DFT results

HSE06 run on CuAu3La2 (Pmm2), La_{Au}^{0} (next to 3 Au), 24-atom cell, from the pure elements (remark: doubtful: it includes the strain energy of another functional's geometry) finished: defect formation energy = 1.95 eV
r2SCAN run on AlIr2TiY(100) slab (I-4m2), 8.0 Å film finished: work function = 3.79 eV
r2SCAN run on Sr2Bi2O7 (Imma), Ti substituting for Bi (site 1 of 2), 1 in 8 finished: net spin moment of the cell = 1 μB, largest spin moment on one atom = 0.738 μB
HSE06 run on Au4CuGa (Cmmm), (010) surface, 21.7 Å film (remark: doubtful) finished: density of states within about 0.2 eV of the Fermi level = 0.206 states/eV per atom